Relaxed structures from a DFT study of these cases:
- atomic C on the Al/Ru-terminated RuAl(110) surface; 1.3 C atoms/nm²
- subsurface interstitial C under the Al/Ru-terminated RuAl(110) surface; 1.3 C atoms/nm²
- inward diffusion of C at the Al/Ru-terminated RuAl(110) surface; 1.3 C atoms/nm²
- outward diffusion of C at the Al/Ru-terminated RuAl(110) surface; 1.3 C atoms/nm²
- the transition state for diffusion of C into the Al/Ru-terminated RuAl(110) surface; 1.3 C atoms/nm²

They can include metastable forms, forms that only their symmetry keeps from distorting, and reference structures, such as a clean host or a free molecule. Many lattices were held, and may come from another functional. Learned potentials proposed many of the starting structures, and made any amorphous part.

A slab (36 Al, 1 C and 36 Ru atoms), relaxed in rev-vdW-DF2 with the first 24 atoms held:
73
Lattice="8.9748 0 0 -2.9916 8.4615 0 0 0 24.1" pbc="T T F"
Ru 4.487 0 5.5
Al 1.994 0.705 5.5
Ru -0.499 1.41 5.5
Al 5.983 2.115 5.5
Ru 3.49 2.821 5.5
Al 0.997 3.526 5.5
Ru -1.496 4.231 5.5
Al 4.986 4.936 5.5
Ru 2.493 5.641 5.5
Al 0 6.346 5.5
Ru -2.493 7.051 5.5
Al 3.989 7.756 5.5
Al 0 0 7.615
Ru 6.482 0.705 7.615
Al 3.989 1.41 7.615
Ru 1.496 2.115 7.615
Al -0.997 2.821 7.615
Ru 5.485 3.526 7.615
Al 2.992 4.231 7.615
Ru 0.499 4.936 7.615
Al -1.994 5.641 7.615
Ru 4.487 6.346 7.615
Al 1.994 7.051 7.615
Ru -0.499 7.756 7.615
Al 1.994 0.707 9.714
Ru -0.498 1.407 9.719
Al 5.982 2.114 9.709
Ru 3.489 2.822 9.727
Al 0.996 3.518 9.722
Ru 7.477 4.232 9.719
Al 4.979 4.947 9.698
Ru 2.483 5.637 9.729
Al -0.004 6.349 9.719
Ru -2.491 7.055 9.721
Al 3.989 7.744 9.699
Ru 1.493 8.459 9.726
Al 0.009 0 11.839
Ru 6.488 0.674 11.8
Al 4.001 1.414 11.838
Al -0.971 2.821 11.817
Ru 5.473 3.556 11.8
Ru 0.5 4.938 11.836
Al -1.988 5.654 11.828
Ru 4.482 6.344 11.835
Ru 1.517 2.106 11.86
Al 2.985 4.228 11.856
Al 1.987 7.05 11.855
Ru -0.488 7.774 11.854
Al 6.168 2.184 13.724
Al 1.005 3.521 13.937
Ru -1.476 4.266 13.942
Al 4.975 4.934 13.94
Al 0.004 6.372 13.935
Ru 6.469 7.042 13.935
Al 3.988 7.751 13.935
Ru 4.479 0.061 14.025
Al 1.978 0.681 14.017
Ru -0.472 1.397 13.955
Ru 3.517 2.762 14.021
Ru 2.482 5.639 13.951
C 4.885 1.719 15.194
Ru 6.391 0.695 16.024
Ru 5.377 3.46 16.039
Ru 0.427 4.923 16.02
Ru 4.441 6.342 16.029
Ru 1.36 2.162 16.08
Al 7.887 2.823 16.082
Al 2.908 4.244 16.121
Al 6.884 5.594 16.07
Al 1.943 7.004 16.121
Ru -0.569 7.624 16.09
Al 5.963 8.44 16.088
Al 3.587 1.267 16.704

A slab (36 Al, 1 C and 36 Ru atoms), relaxed in rev-vdW-DF2 with the first 24 atoms held:
73
Lattice="8.9748 0 0 -2.9916 8.4615 0 0 0 24.1" pbc="T T F"
Ru 4.487 0 5.5
Al 1.994 0.705 5.5
Ru -0.499 1.41 5.5
Al 5.983 2.115 5.5
Ru 3.49 2.821 5.5
Al 0.997 3.526 5.5
Ru -1.496 4.231 5.5
Al 4.986 4.936 5.5
Ru 2.493 5.641 5.5
Al 0 6.346 5.5
Ru -2.493 7.051 5.5
Al 3.989 7.756 5.5
Al 0 0 7.615
Ru 6.482 0.705 7.615
Al 3.989 1.41 7.615
Ru 1.496 2.115 7.615
Al -0.997 2.821 7.615
Ru 5.485 3.526 7.615
Al 2.992 4.231 7.615
Ru 0.499 4.936 7.615
Al -1.994 5.641 7.615
Ru 4.487 6.346 7.615
Al 1.994 7.051 7.615
Ru -0.499 7.756 7.615
Al 1.993 0.699 9.71
Ru -0.498 1.409 9.721
Al 5.983 2.115 9.675
Ru 3.489 2.822 9.721
Al 0.998 3.532 9.71
Ru -1.496 4.232 9.72
Al 4.984 4.944 9.717
Ru 2.505 5.645 9.743
Al 0 6.346 9.711
Ru 6.468 7.047 9.743
Al 3.99 7.749 9.717
Ru 1.495 8.46 9.72
Al -0.008 0.024 11.846
Ru 6.47 0.74 11.787
Al 3.972 1.399 11.831
Ru 1.495 2.115 11.825
Al -0.981 2.832 11.831
Ru 5.496 3.491 11.787
Al 2.999 4.207 11.846
Ru 0.518 4.945 11.84
Al -1.979 5.616 11.843
Al 1.978 7.077 11.843
Ru -0.52 7.747 11.841
Ru 4.486 6.347 11.95
Al 1.952 0.692 13.937
Al 1.039 3.539 13.937
Al -0.001 6.346 13.936
Ru 4.411 0.012 13.96
Ru -0.463 1.472 13.96
Al 5.983 2.116 13.974
Ru 3.453 2.759 13.96
Ru -1.42 4.219 13.96
Al 5.133 4.531 13.968
Ru 2.531 5.662 13.966
C 4.486 6.346 13.978
Ru 6.442 7.03 13.966
Al 3.841 8.162 13.968
Ru 4.486 6.347 15.918
Ru 1.496 2.116 16.05
Ru 0.539 4.95 16.021
Ru -0.54 7.742 16.021
Al 8.953 0.036 16.105
Ru 6.467 0.757 16.145
Al 3.961 1.389 16.116
Al -0.97 2.843 16.117
Ru 5.499 3.474 16.145
Al 3.013 4.195 16.105
Al -1.976 5.595 16.105
Al 1.975 7.098 16.104

A slab (36 Al, 1 C and 36 Ru atoms), relaxed in rev-vdW-DF2 with the first 24 atoms held:
73
Lattice="8.9748 0 0 -2.9916 8.4615 0 0 0 24.1" pbc="T T F"
Ru 4.487 0 5.5
Al 1.994 0.705 5.5
Ru -0.499 1.41 5.5
Al 5.983 2.115 5.5
Ru 3.49 2.821 5.5
Al 0.997 3.526 5.5
Ru -1.496 4.231 5.5
Al 4.986 4.936 5.5
Ru 2.493 5.641 5.5
Al 0 6.346 5.5
Ru -2.493 7.051 5.5
Al 3.989 7.756 5.5
Al 0 0 7.615
Ru 6.482 0.705 7.615
Al 3.989 1.41 7.615
Ru 1.496 2.115 7.615
Al -0.997 2.821 7.615
Ru 5.485 3.526 7.615
Al 2.992 4.231 7.615
Ru 0.499 4.936 7.615
Al -1.994 5.641 7.615
Ru 4.487 6.346 7.615
Al 1.994 7.051 7.615
Ru -0.499 7.756 7.615
Al 1.997 0.708 9.71
Ru -0.501 1.416 9.715
Al 5.981 2.115 9.714
Ru 3.49 2.827 9.722
Al 1 3.533 9.717
Ru -1.493 4.223 9.715
Al 4.988 4.943 9.72
Ru 2.499 5.645 9.722
Al 0.005 6.338 9.712
Ru -2.486 7.053 9.717
Al 3.997 7.75 9.721
Ru 1.504 8.457 9.717
Al 8.959 0.019 11.805
Ru 6.472 0.699 11.833
Al 3.98 1.408 11.823
Ru 1.49 2.116 11.827
Al 7.972 2.819 11.847
Ru 5.473 3.519 11.831
Ru 0.499 4.937 11.843
Al 6.982 5.609 11.802
Ru -0.501 7.748 11.83
Al 2.979 4.244 11.854
Ru 4.489 6.347 11.864
Al 1.999 7.031 11.858
Ru 4.46 0.006 13.927
Al 1.981 0.724 13.926
Ru 8.45 1.381 13.945
Al 5.967 2.112 13.936
Ru 3.474 2.807 13.932
Al 0.972 3.506 13.94
Ru 7.455 4.232 13.944
Al 4.949 4.874 13.949
Ru -2.467 7.049 13.894
Ru 2.476 5.628 14.02
Al 0.012 6.331 13.955
Al 3.918 7.769 13.967
C 5.385 6.622 15.317
Al 3.902 1.38 16.042
Al 7.964 2.829 16.046
Ru 0.526 4.918 16.047
Ru -0.614 7.768 16.033
Ru 6.399 0.746 16.077
Ru 1.431 2.061 16.053
Ru 5.458 3.469 16.073
Al 2.942 4.066 16.092
Al 1.817 7.151 16.088
Al 8.867 0.076 16.189
Al -1.922 5.524 16.177
Ru 4.122 6.245 16.512

A slab (36 Al, 1 C and 36 Ru atoms), relaxed in rev-vdW-DF2 with the first 24 atoms held:
73
Lattice="8.9748 0 0 -2.9916 8.4615 0 0 0 24.1" pbc="T T F"
Ru 4.487 0 5.5
Al 1.994 0.705 5.5
Ru -0.499 1.41 5.5
Al 5.983 2.115 5.5
Ru 3.49 2.821 5.5
Al 0.997 3.526 5.5
Ru -1.496 4.231 5.5
Al 4.986 4.936 5.5
Ru 2.493 5.641 5.5
Al 0 6.346 5.5
Ru -2.493 7.051 5.5
Al 3.989 7.756 5.5
Al 0 0 7.615
Ru 6.482 0.705 7.615
Al 3.989 1.41 7.615
Ru 1.496 2.115 7.615
Al -0.997 2.821 7.615
Ru 5.485 3.526 7.615
Al 2.992 4.231 7.615
Ru 0.499 4.936 7.615
Al -1.994 5.641 7.615
Ru 4.487 6.346 7.615
Al 1.994 7.051 7.615
Ru -0.499 7.756 7.615
Ru 4.503 0.006 9.748
Al 2.008 0.701 9.714
Ru 8.48 1.368 9.685
Al 5.989 2.117 9.7
Al 1.031 3.531 9.692
Ru 7.456 4.266 9.684
Al 4.97 4.938 9.73
Ru 2.49 5.644 9.735
Al 0.005 6.362 9.711
Ru 6.475 7.048 9.728
Al 3.981 7.744 9.729
Ru 3.507 2.822 9.754
Al -0.752 2.908 11.567
Ru 0.505 4.983 11.845
Al 6.965 5.646 11.845
Al 5.981 8.445 11.846
Ru 6.476 0.761 11.904
Al 3.964 1.379 11.882
Ru 1.528 2.085 11.854
Ru 5.512 3.471 11.908
Al 2.975 4.231 11.862
Ru 4.471 6.338 11.873
Al 1.991 7.061 11.864
Ru -0.517 7.743 11.853
C 6.924 2.448 12.939
Ru 8.372 1.434 13.947
Al 0.949 3.531 13.937
Al 1.936 0.67 13.972
Ru 3.385 2.811 13.988
Ru 7.407 4.147 13.951
Al 4.916 4.908 14.009
Ru 2.444 5.628 13.98
Al -0.069 6.31 13.971
Ru 6.421 7.027 13.967
Al 3.924 7.736 14.007
Ru 1.411 8.394 13.999
Al 5.675 2.003 14.37
Ru 1.358 2.088 16.036
Al 2.866 4.204 16.108
Ru 0.363 4.869 16.051
Al 6.894 5.638 16.108
Ru 4.4 6.316 16.075
Al 1.883 6.971 16.124
Ru -0.569 7.724 16.075
Al 5.92 8.413 16.101
Ru 6.411 0.58 16.202
Al 3.857 1.385 16.205
Al 7.83 2.763 16.183
Ru 5.36 3.574 16.207

A slab (36 Al, 1 C and 36 Ru atoms), relaxed in rev-vdW-DF2 with the first 24 atoms held:
73
Lattice="8.9748 0 0 -2.9916 8.4615 0 0 0 24.1" pbc="T T F"
Ru 4.487 0 5.5
Al 1.994 0.705 5.5
Ru -0.499 1.41 5.5
Al 5.983 2.115 5.5
Ru 3.49 2.821 5.5
Al 0.997 3.526 5.5
Ru -1.496 4.231 5.5
Al 4.986 4.936 5.5
Ru 2.493 5.641 5.5
Al 0 6.346 5.5
Ru -2.493 7.051 5.5
Al 3.989 7.756 5.5
Al 0 0 7.615
Ru 6.482 0.705 7.615
Al 3.989 1.41 7.615
Ru 1.496 2.115 7.615
Al -0.997 2.821 7.615
Ru 5.485 3.526 7.615
Al 2.992 4.231 7.615
Ru 0.499 4.936 7.615
Al -1.994 5.641 7.615
Ru 4.487 6.346 7.615
Al 1.994 7.051 7.615
Ru -0.499 7.756 7.615
Ru 4.478 0.031 9.682
Al 1.977 0.692 9.705
Ru -0.499 1.41 9.729
Al 6.001 2.128 9.705
Ru 3.5 2.789 9.682
Al 1.001 3.505 9.714
Ru -1.474 4.239 9.744
Al 5.005 4.914 9.71
Al -0.019 6.367 9.71
Ru 6.46 7.043 9.744
Al 3.985 7.776 9.714
Ru 2.493 5.641 9.805
Ru 6.516 0.766 11.851
Al 3.989 1.41 11.873
Ru 1.461 2.053 11.851
Al -0.952 2.841 11.854
Ru 5.555 3.512 11.851
Al 3.134 3.832 11.873
Ru 0.581 4.974 11.856
Al -1.994 5.64 11.852
C 2.493 5.64 11.856
Ru 4.406 6.307 11.856
Al 1.852 7.449 11.873
Ru -0.57 7.769 11.851
Al 5.938 8.439 11.855
Ru -1.455 4.246 13.946
Ru 2.493 5.64 13.898
Ru 6.442 7.034 13.946
Al 1.973 0.684 13.991
Ru -0.498 1.409 13.965
Al 6.005 2.135 13.991
Al 1.01 3.489 13.97
Al 5.012 4.891 13.973
Al -0.025 6.389 13.973
Al 3.976 7.791 13.97
Ru 4.476 0.038 14.052
Ru 3.503 2.78 14.052
Ru 0.531 4.95 16.035
Ru 4.457 6.33 16.035
Ru 6.487 0.707 16.084
Ru 1.492 2.111 16.084
Al -0.994 2.83 16.069
Ru 5.487 3.527 16.092
Al 2.991 4.225 16.119
Al -1.993 5.64 16.061
Al 1.997 7.054 16.119
Ru -0.499 7.752 16.093
Al 5.981 8.45 16.069
Al 3.99 1.409 16.197

A slab (36 Al, 1 C and 36 Ru atoms), relaxed in rev-vdW-DF2 with the first 24 atoms held:
73
Lattice="8.9748 0 0 -2.9916 8.4615 0 0 0 24.1" pbc="T T F"
Ru 4.487 0 5.5
Al 1.994 0.705 5.5
Ru -0.499 1.41 5.5
Al 5.983 2.115 5.5
Ru 3.49 2.821 5.5
Al 0.997 3.526 5.5
Ru -1.496 4.231 5.5
Al 4.986 4.936 5.5
Ru 2.493 5.641 5.5
Al 0 6.346 5.5
Ru -2.493 7.051 5.5
Al 3.989 7.756 5.5
Al 0 0 7.615
Ru 6.482 0.705 7.615
Al 3.989 1.41 7.615
Ru 1.496 2.115 7.615
Al -0.997 2.821 7.615
Ru 5.485 3.526 7.615
Al 2.992 4.231 7.615
Ru 0.499 4.936 7.615
Al -1.994 5.641 7.615
Ru 4.487 6.346 7.615
Al 1.994 7.051 7.615
Ru -0.499 7.756 7.615
Ru 4.488 -0.001 9.722
Al 1.997 0.699 9.715
Ru -0.497 1.409 9.716
Al 5.984 2.114 9.71
Ru 3.49 2.821 9.726
Al 0.997 3.527 9.71
Ru 7.477 4.233 9.716
Al 4.984 4.942 9.715
Ru 2.492 5.642 9.722
Al -0.001 6.351 9.715
Ru -2.493 7.051 9.723
Al 3.99 7.751 9.715
Al 0.001 0.004 11.834
Ru 6.484 0.702 11.824
Al 3.987 1.402 11.842
Ru 1.498 2.115 11.824
Al -0.997 2.821 11.821
Ru 5.482 3.527 11.824
Al 2.993 4.24 11.842
Ru 0.496 4.94 11.824
Al 6.979 5.638 11.834
Al 1.994 7.051 11.845
Ru 4.499 6.353 11.853
Ru -0.511 7.75 11.853
Al 1.983 0.728 13.944
Ru -0.499 1.418 13.921
Al 5.974 2.102 13.904
Ru 3.49 2.821 13.931
Al 1.006 3.539 13.904
Ru 7.479 4.223 13.921
Al 4.996 4.913 13.944
Al 0.015 6.316 13.939
Al 3.973 7.786 13.939
Ru 2.518 5.655 13.956
Ru -2.493 7.051 13.991
Ru 1.47 8.448 13.956
Ru 6.391 0.746 16.038
Ru 1.523 2.236 16.033
Al -0.997 2.821 16.028
Ru 5.456 3.405 16.033
Ru 0.588 4.895 16.038
Ru 4.635 6.433 16.038
Ru -0.647 7.67 16.039
Al 3.891 1.354 16.06
Al 3.089 4.286 16.06
C -2.494 7.051 16.058
Al 1.994 7.051 16.067
Al -0.136 0.424 16.264
Al 7.116 5.216 16.264

A slab (36 Al, 1 C and 36 Ru atoms), relaxed in rev-vdW-DF2 with the first 24 atoms held:
73
Lattice="8.9748 0 0 -2.9916 8.4615 0 0 0 24.1" pbc="T T F"
Ru 4.487 0 5.5
Al 1.994 0.705 5.5
Ru -0.499 1.41 5.5
Al 5.983 2.115 5.5
Ru 3.49 2.821 5.5
Al 0.997 3.526 5.5
Ru -1.496 4.231 5.5
Al 4.986 4.936 5.5
Ru 2.493 5.641 5.5
Al 0 6.346 5.5
Ru -2.493 7.051 5.5
Al 3.989 7.756 5.5
Al 0 0 7.615
Ru 6.482 0.705 7.615
Al 3.989 1.41 7.615
Ru 1.496 2.115 7.615
Al -0.997 2.821 7.615
Ru 5.485 3.526 7.615
Al 2.992 4.231 7.615
Ru 0.499 4.936 7.615
Al -1.994 5.641 7.615
Ru 4.487 6.346 7.615
Al 1.994 7.051 7.615
Ru -0.499 7.756 7.615
Ru 4.497 0.005 9.727
Al 2 0.693 9.697
Ru -0.497 1.408 9.718
Al 5.984 2.122 9.721
Ru 3.491 2.819 9.727
Al 0.998 3.527 9.709
Ru -1.497 4.234 9.72
Al 4.985 4.932 9.715
Ru 2.495 5.644 9.726
Al -0.001 6.358 9.698
Ru 6.479 7.047 9.722
Al 3.993 7.754 9.719
Ru 6.479 0.702 11.835
Ru 1.505 2.084 11.799
Al 7.949 2.819 11.816
Al 2.977 4.227 11.839
Ru 0.49 4.966 11.798
Al 6.97 5.64 11.841
Ru -0.495 7.758 11.832
Al 5.974 8.448 11.829
Al 3.993 1.411 11.854
Ru 5.46 3.533 11.861
Ru 4.475 6.326 11.854
Al 1.999 7.053 11.853
Al 0.81 3.455 13.721
Al 2.003 0.707 13.939
Ru 8.455 1.376 13.943
Al 5.973 2.12 13.938
Al -0.003 6.352 13.932
Ru -2.481 7.06 13.935
Al 3.983 7.731 13.932
Ru 4.496 0.002 13.951
Ru 3.459 2.879 14.021
Ru 7.45 4.244 13.957
Al 4.999 4.96 14.018
Ru 2.497 5.579 14.029
C 2.084 3.923 15.195
Ru 6.552 0.714 16.021
Ru 1.6 2.184 16.042
Ru 0.578 4.947 16.022
Ru -0.452 7.76 16.029
Al 0.099 0.047 16.068
Al 4.071 1.4 16.117
Al -0.914 2.814 16.083
Ru 5.616 3.48 16.082
Al -1.98 5.666 16.089
Ru 4.555 6.482 16.091
Al 2.042 7.099 16.123
Al 3.389 4.379 16.693

A slab (36 Al, 1 C and 36 Ru atoms), relaxed in rev-vdW-DF2 with the first 24 atoms held:
73
Lattice="8.9748 0 0 -2.9916 8.4615 0 0 0 24.1" pbc="T T F"
Ru 4.487 0 5.5
Al 1.994 0.705 5.5
Ru -0.499 1.41 5.5
Al 5.983 2.115 5.5
Ru 3.49 2.821 5.5
Al 0.997 3.526 5.5
Ru -1.496 4.231 5.5
Al 4.986 4.936 5.5
Ru 2.493 5.641 5.5
Al 0 6.346 5.5
Ru -2.493 7.051 5.5
Al 3.989 7.756 5.5
Al 0 0 7.615
Ru 6.482 0.705 7.615
Al 3.989 1.41 7.615
Ru 1.496 2.115 7.615
Al -0.997 2.821 7.615
Ru 5.485 3.526 7.615
Al 2.992 4.231 7.615
Ru 0.499 4.936 7.615
Al -1.994 5.641 7.615
Ru 4.487 6.346 7.615
Al 1.994 7.051 7.615
Ru -0.499 7.756 7.615
Al 1.993 0.711 9.703
Ru 8.474 1.411 9.724
Al 5.981 2.115 9.712
Ru 3.491 2.824 9.725
Al 0.997 3.526 9.711
Ru 7.478 4.226 9.725
Al 4.988 4.935 9.712
Ru 2.495 5.64 9.724
Al 0 6.34 9.703
Ru 6.48 7.052 9.728
Al 3.989 7.756 9.713
Ru 1.497 8.46 9.727
Al 8.969 0.006 11.848
Ru 6.479 0.708 11.828
Al 3.988 1.418 11.849
Ru 1.495 2.116 11.822
Ru 5.485 3.526 11.829
Ru 0.5 4.936 11.822
Al 6.981 5.633 11.849
Ru 4.491 6.344 11.828
Al 2 7.046 11.848
Ru -0.499 7.757 11.801
Al -0.997 2.822 11.853
Al 2.992 4.23 11.852
Ru 4.492 0 13.942
Al 2.006 0.678 13.883
Al 5.974 2.118 13.936
Al 0.998 3.527 13.92
Al 4.997 4.934 13.935
Al -0.01 6.374 13.883
Ru 6.479 7.052 13.942
Al 3.99 7.757 13.922
Ru -0.489 1.42 13.966
Ru 3.476 2.823 13.968
Ru -1.48 4.23 13.969
Ru 2.485 5.632 13.965
Ru 6.484 0.688 16.026
Ru 5.484 3.526 16.041
Ru 4.487 6.362 16.026
Ru -0.497 7.756 16.022
Al 4.014 1.401 16.081
Ru 1.503 2.108 16.085
Al 7.935 2.798 16.091
Al 3.033 4.253 16.09
Ru 0.493 4.943 16.084
Al 6.957 5.651 16.081
Al 1.999 7.062 16.077
Al 5.98 8.45 16.078
C 0.994 3.524 17.17

A slab (36 Al, 1 C and 36 Ru atoms), relaxed in rev-vdW-DF2 with the first 24 atoms held:
73
Lattice="8.9748 0 0 -2.9916 8.4615 0 0 0 24.1" pbc="T T F"
Ru 4.487 0 5.5
Al 1.994 0.705 5.5
Ru -0.499 1.41 5.5
Al 5.983 2.115 5.5
Ru 3.49 2.821 5.5
Al 0.997 3.526 5.5
Ru -1.496 4.231 5.5
Al 4.986 4.936 5.5
Ru 2.493 5.641 5.5
Al 0 6.346 5.5
Ru -2.493 7.051 5.5
Al 3.989 7.756 5.5
Al 0 0 7.615
Ru 6.482 0.705 7.615
Al 3.989 1.41 7.615
Ru 1.496 2.115 7.615
Al -0.997 2.821 7.615
Ru 5.485 3.526 7.615
Al 2.992 4.231 7.615
Ru 0.499 4.936 7.615
Al -1.994 5.641 7.615
Ru 4.487 6.346 7.615
Al 1.994 7.051 7.615
Ru -0.499 7.756 7.615
Al 1.994 0.703 9.719
Ru -0.498 1.41 9.726
Al 5.984 2.111 9.719
Ru 3.491 2.818 9.708
Al 0.994 3.529 9.713
Ru 7.476 4.226 9.724
Al 4.984 4.94 9.71
Ru 2.486 5.66 9.699
Al -0.004 6.341 9.72
Ru -2.489 7.048 9.732
Al 3.997 7.759 9.719
Ru 1.498 8.456 9.718
Al 2.969 4.295 11.744
Ru 6.481 0.696 11.848
Al 3.998 1.38 11.802
Ru 1.501 2.124 11.831
Ru 5.475 3.53 11.828
Ru 0.488 4.927 11.847
Ru 4.501 6.349 11.84
Al 1.991 7.057 11.846
Ru -0.492 7.747 11.843
Al 7.98 2.809 11.856
Al -1.991 5.629 11.858
Al -2.986 8.457 11.859
Ru 3.476 2.863 13.8
Al 1.954 0.63 13.909
Al 6.057 2.097 13.906
Ru 2.491 5.65 13.922
Al 0.011 6.335 13.947
Al 3.978 7.753 13.934
Ru -0.462 1.396 14
Al 1.007 3.504 13.974
Ru 7.476 4.195 13.983
Al 4.985 4.907 13.972
Ru 6.473 7.006 13.977
Ru 4.445 0.11 14.103
C 3.879 1.703 15.27
Ru 2.005 2.003 16.032
Ru 5.172 3.118 16.035
Ru 0.451 4.86 16.048
Ru 4.531 6.373 16.039
Al 0.137 0.043 16.1
Ru 6.58 0.556 16.116
Al 7.927 2.764 16.1
Al 2.952 4.381 16.102
Al 6.896 5.496 16.103
Al 2.008 6.945 16.081
Ru -0.487 7.55 16.12
Al 4.17 0.845 17.096

A slab (36 Al, 1 C and 36 Ru atoms), relaxed in rev-vdW-DF2 with the first 24 atoms held:
73
Lattice="8.9748 0 0 -2.9916 8.4615 0 0 0 24.1" pbc="T T F"
Ru 4.487 0 5.5
Al 1.994 0.705 5.5
Ru -0.499 1.41 5.5
Al 5.983 2.115 5.5
Ru 3.49 2.821 5.5
Al 0.997 3.526 5.5
Ru -1.496 4.231 5.5
Al 4.986 4.936 5.5
Ru 2.493 5.641 5.5
Al 0 6.346 5.5
Ru -2.493 7.051 5.5
Al 3.989 7.756 5.5
Al 0 0 7.615
Ru 6.482 0.705 7.615
Al 3.989 1.41 7.615
Ru 1.496 2.115 7.615
Al -0.997 2.821 7.615
Ru 5.485 3.526 7.615
Al 2.992 4.231 7.615
Ru 0.499 4.936 7.615
Al -1.994 5.641 7.615
Ru 4.487 6.346 7.615
Al 1.994 7.051 7.615
Ru -0.499 7.756 7.615
Ru 4.487 0.001 9.717
Al 1.992 0.711 9.715
Ru -0.499 1.411 9.722
Al 5.982 2.121 9.715
Ru 3.49 2.82 9.723
Al 0.998 3.521 9.714
Ru -1.495 4.23 9.722
Al 4.988 4.929 9.714
Ru 2.495 5.639 9.716
Al 0.001 6.345 9.709
Ru -2.493 7.051 9.726
Al 3.989 7.757 9.71
Al 0.002 0.008 11.842
Ru 6.48 0.707 11.823
Al 3.988 1.405 11.835
Al -0.997 2.82 11.846
Al 2.992 4.235 11.833
Ru 0.501 4.933 11.824
Al 6.979 5.632 11.843
Ru 4.491 6.345 11.824
Al 1.994 7.052 11.824
Ru -0.5 7.757 11.824
Ru 1.507 2.123 11.852
Ru 5.473 3.518 11.851
Al 2.005 0.681 13.942
Al 6.001 2.083 13.937
Al 0.98 3.555 13.94
Al 4.978 4.958 13.943
Ru 2.494 5.648 13.921
Al -0.007 6.332 13.905
Ru -2.491 7.051 13.931
Al 3.998 7.768 13.906
Ru 1.496 8.455 13.928
Ru -0.473 1.422 13.956
Ru 3.49 2.822 13.988
Ru 7.454 4.215 13.956
Ru 6.574 0.662 16.041
Ru 1.647 2.194 16.037
C 3.493 2.813 16.049
Ru 5.34 3.431 16.037
Ru 0.411 4.974 16.041
Ru 4.516 6.463 16.034
Al 1.997 7.047 16.031
Ru -0.525 7.635 16.032
Al 0.098 0.052 16.06
Al -0.995 2.817 16.067
Al 6.884 5.582 16.059
Al 4.128 0.979 16.284
Al 2.858 4.648 16.263

A slab (36 Al, 1 C and 36 Ru atoms), relaxed in rev-vdW-DF2 with the first 24 atoms held:
73
Lattice="8.9748 0 0 -2.9916 8.4615 0 0 0 24.1" pbc="T T F"
Ru 4.487 0 5.5
Al 1.994 0.705 5.5
Ru -0.499 1.41 5.5
Al 5.983 2.115 5.5
Ru 3.49 2.821 5.5
Al 0.997 3.526 5.5
Ru -1.496 4.231 5.5
Al 4.986 4.936 5.5
Ru 2.493 5.641 5.5
Al 0 6.346 5.5
Ru -2.493 7.051 5.5
Al 3.989 7.756 5.5
Al 0 0 7.615
Ru 6.482 0.705 7.615
Al 3.989 1.41 7.615
Ru 1.496 2.115 7.615
Al -0.997 2.821 7.615
Ru 5.485 3.526 7.615
Al 2.992 4.231 7.615
Ru 0.499 4.936 7.615
Al -1.994 5.641 7.615
Ru 4.487 6.346 7.615
Al 1.994 7.051 7.615
Ru -0.499 7.756 7.615
Al 4.952 5.03 9.606
Al 2.01 0.695 9.728
Ru 8.483 1.389 9.743
Al 6.003 2.065 9.682
Ru 3.511 2.822 9.728
Al 1.008 3.504 9.721
Ru 7.463 4.219 9.727
Ru 2.476 5.647 9.738
Al -0.007 6.33 9.725
Ru -2.484 7.067 9.737
Ru 1.509 8.44 9.739
Al 3.985 7.771 9.752
Ru 5.452 3.621 11.633
Al 3.948 1.309 11.816
Al -0.894 2.775 11.817
Al 2.963 4.205 11.85
Ru 4.49 6.34 11.847
Ru 1.541 2.063 11.872
Ru 0.501 4.885 11.855
Al -1.969 5.635 11.854
Al 2.02 7.034 11.885
Ru -0.483 7.689 11.879
Al 5.981 8.433 11.883
Ru 6.436 0.837 12.043
C 5.801 2.6 13.106
Ru 3.801 2.697 13.935
Ru 7.316 3.933 13.939
Al 2.075 0.644 13.975
Ru -0.396 1.289 14.047
Al 1.026 3.433 13.957
Al 4.988 4.941 13.961
Ru 2.525 5.532 13.971
Al -0.004 6.172 13.976
Ru -2.454 6.957 13.981
Al 4.034 7.632 14.048
Ru 1.497 8.286 14.062
Al 6.154 1.618 14.677
Al 3.021 4.088 16.039
Ru 1.588 2.006 16.056
Ru 0.5 4.745 16.053
Al -1.907 5.516 16.054
Ru 4.567 6.181 16.103
Ru -0.419 7.624 16.067
Al -2.86 8.32 16.148
Ru 5.511 3.482 16.214
Al 2.013 6.806 16.157
Al 4.047 1.281 16.259
Al 8.028 2.642 16.262
Ru 6.61 0.295 16.503

A slab (36 Al, 1 C and 36 Ru atoms), relaxed in rev-vdW-DF2 with the first 24 atoms held:
73
Lattice="8.9748 0 0 -2.9916 8.4615 0 0 0 24.1" pbc="T T F"
Ru 4.487 0 5.5
Al 1.994 0.705 5.5
Ru -0.499 1.41 5.5
Al 5.983 2.115 5.5
Ru 3.49 2.821 5.5
Al 0.997 3.526 5.5
Ru -1.496 4.231 5.5
Al 4.986 4.936 5.5
Ru 2.493 5.641 5.5
Al 0 6.346 5.5
Ru -2.493 7.051 5.5
Al 3.989 7.756 5.5
Al 0 0 7.615
Ru 6.482 0.705 7.615
Al 3.989 1.41 7.615
Ru 1.496 2.115 7.615
Al -0.997 2.821 7.615
Ru 5.485 3.526 7.615
Al 2.992 4.231 7.615
Ru 0.499 4.936 7.615
Al -1.994 5.641 7.615
Ru 4.487 6.346 7.615
Al 1.994 7.051 7.615
Ru -0.499 7.756 7.615
Ru 4.484 0.001 9.718
Al 1.995 0.711 9.711
Ru -0.5 1.412 9.718
Al 5.981 2.122 9.717
Ru 3.505 2.825 9.743
Al 0.997 3.525 9.712
Ru 7.463 4.225 9.743
Al 4.987 4.927 9.718
Ru 2.492 5.638 9.719
Al -0.002 6.339 9.711
Ru -2.492 7.05 9.719
Al 3.988 7.756 9.675
Al 0.014 0.011 11.831
Ru 6.491 0.671 11.787
Al 3.994 1.386 11.842
Ru 1.516 2.122 11.839
Al -0.982 2.794 11.839
Al 2.974 4.254 11.84
Ru 0.477 4.926 11.84
Al -2.002 5.664 11.844
Ru 4.475 6.379 11.786
Al 1.976 7.041 11.83
Ru -0.5 7.754 11.826
Ru 5.484 3.524 11.954
Al 2.032 0.719 13.936
Al 0.997 3.525 13.934
Al -0.043 6.331 13.938
Ru -0.425 1.4 13.958
Al 6.129 1.709 13.964
Ru 3.529 2.839 13.964
C 5.484 3.526 13.986
Ru 7.439 4.207 13.964
Al 4.836 5.341 13.966
Ru 2.416 5.652 13.956
Ru -2.457 7.11 13.96
Al 3.987 7.756 13.97
Ru 1.455 8.402 13.959
Ru 5.481 3.53 15.922
Ru 1.531 2.128 16.024
Ru 0.462 4.924 16.023
Al 0.028 0.022 16.11
Ru 6.496 0.651 16.142
Al 4.007 1.376 16.106
Al -0.976 2.775 16.102
Al 2.968 4.277 16.1
Al 6.963 5.677 16.105
Ru 4.475 6.398 16.142
Al 1.965 7.03 16.108
Ru -0.499 7.76 16.051
